Simulation summary

Within DFT-PBEsol, the neutral point defect H_{i} in Y3PtAuAgIn3 in P3 (pure-element reservoirs, 27-atom supercell) is found to have a formation energy E_f of -0.5 eV.